Calculated properties

TaW (010) [Cmmm], 9.3 Å film by EAM (force field) -> surface energy γ 2.26 J/m^2